Compound  System  Functional  Remark  Result
adsorbate-free Ru(0001)  C atom (bonded to 3 H and N; C-N 1.44 Å; one of 4 alike) of intact adsorbed Sn(NMe2)4, adsorbate coverage of 0.99 per nm²  RPBE ΔSCF on r2SCAN+rVV10 geometries  its lab check passed, but had no case like this; partly dissociated, with a bond stretched by over 18%; at best metastable, as a reacted form is lower  binding energy E<sub>b</sub> of the carbon 1s level with respect to the Fermi energy after calibration to one experimental line 284.76 eV
amorphous Al2O3 with 7.2 OH per nm²  C atom (in C12H33HfN4; bonded to 2 H, N and C; C-N 1.46 Å, C-C 1.53 Å; one of 3 alike) of reacted Hf(NEtMe)4 (turned into C12H33HfN4 (with H from the slab, on O)), coverage 0.45 per nm²  HSE06 ΔSCF on r2SCAN+rVV10 geometries  its lab check passed, but had no case like this; one small patch, and a learned potential made the glass; the surface is metastable, as it has a lower form; other products may be lower  binding energy E<sub>b</sub> of the carbon 1s level with respect to the vacuum level of the surface without adsorbates (calibrated to one measured line) 290.83 eV
OH-terminated m-HfO<sub>2</sub>(-111) (terminal OH: 2.3 nm⁻², bridging OH: 2.3 nm⁻²)  C atom (in C6H15HfN2; bonded to 3 H and C; C-C 1.53 Å) of the adsorbed product of the step O-Hf(NEtMe)3* → O-Hf(NEtMe)(NMeCHMe)* + HNEtMe (earlier: Hf(NEtMe)4 binds at O-H and loses NEtMe as HNEtMe), adsorbate coverage of 0.76 per nm²  HSE06 ΔSCF on r2SCAN+rVV10 geometries  its lab check passed, but had no case like this; the product may have lower forms  binding energy E<sub>b</sub> of the carbon 1s level with respect to the vacuum level of the surface without adsorbates (calibrated to one measured line) 290.48 eV
O-covered Ir(111) (0.25 ML, fcc sites, 2×2)  C atom (in C6H15O3Si; bonded to 2 H, O and C; C-O 1.45 Å, C-C 1.51 Å) of reacted Si(OEt)4 (split into C6H15O3Si (on Ir and O) and C2H5O (on Ir)), adsorbate coverage of 0.98 per nm²  r2SCAN ΔSCF on r2SCAN+rVV10 geometries  its lab check passed, but had no case like this; other products may be lower  binding energy E<sub>b</sub> of the carbon 1s level with respect to the Fermi energy after calibration to one experimental line 285.79 eV
TiO<sub>2</sub>(001) (anatase, hydroxylated, terminal OH at 4.7 nm⁻²)  C atom (in C4H12N2Ti; bonded to 3 H and N; one of 4 alike) of the adsorbed product of the step O-H* + O-Ti(NMe2)3* → (O)2Ti(NMe2)2* + HNMe2 (earlier: Ti(NMe2)4 binds at O-H and loses NMe2 as HNMe2), adsorbate coverage of 0.78 per nm²  r2SCAN ΔSCF on r2SCAN+rVV10 geometries  its lab check passed, but had no case like this; the real surface's full reconstruction is left out; the product may have lower forms  binding energy E<sub>b</sub> of the carbon 1s level with respect to the vacuum level of the surface without adsorbates (calibrated to one measured line) 290.96 eV
pristine TiN(100)  C atom (in C6H18HfN3; bonded to 3 H and N; one of 6 alike) of the adsorbed product of the step Hf(NMe2)4 → Hf(NMe2)3* + NMe2*, adsorbate coverage of 0.86 per nm²  PBEsol ΔSCF on r2SCAN+rVV10 geometries  its lab check passed, but had no case like this; the program warned about the relaxation's electronic state; the product may have lower forms; the hole is probably overscreened in this small cell  binding energy E<sub>b</sub> of the carbon 1s level with respect to the Fermi energy after calibration to one experimental line 286.50 eV
Mo(110) with half a monolayer of O adsorbed at three-fold hollows in a (2×1) pattern  C atom (bonded to H and 2 C; C-C 1.37 to 1.44 Å; one of 2 alike) of intact adsorbed MgCp2, adsorbate coverage of 0.89 per nm²  RPBE ΔSCF on r2SCAN+rVV10 geometries  its lab check passed, but had no case like this; partly dissociated, with a bond stretched by over 18%  binding energy E<sub>b</sub> of the carbon 1s level with respect to the Fermi energy after calibration to one experimental line 283.99 eV
adsorbate-free W(110)  C atom (in CO; bonded to O, and to 4 W of the surface) of the adsorbed product of the step CoCp(CO)2 → Co(C5H5)(CO)* + CO*, adsorbate coverage of 0.88 per nm²  RPBE ΔSCF on r2SCAN+rVV10 geometries  its lab check passed, but had no case like this; the product may have lower forms  binding energy E<sub>b</sub> of the carbon 1s level with respect to the Fermi energy after calibration to one experimental line 284.77 eV